When Ac1 Cl1 O4 W1 (100) (P2₁/c) is calculated with r2SCAN, the surface energy γ is 0.45 J m⁻².
We ran r2SCAN on Be2 Mg1 O8 P2 (110) (P2₁/c) and found that its surface energy γ is 0.62 J m⁻².
We ran r2SCAN on the (211) surface of ZnSiTeO6 (P42nm) (remark: may be polar) and found that its surface energy γ is 1.26 J m⁻².
When Ag2 Sb1 Y4 (312) (I4̄2d) is calculated with r²SCAN+rVV10, the surface energy γ is 1.16 J m⁻².
We ran r2SCAN on the (331) surface of MgTaCoOs (F-43m) and found that its surface energy γ is 2.55 J m⁻².
We ran r2SCAN on Hf9 Li3 N11 (0001) (P6₃mc) and found that its surface energy γ is 0.45 J m⁻².
We ran r2SCAN on the (140) surface of Ho3Cu3AlSi2 (Amm2) and found that its surface energy γ is 1.52 J m⁻².
When Ag5 In4 Li5 O20 Sc6 (110) (C2/m) is calculated with r2SCAN, the surface energy γ is 1.21 J m⁻².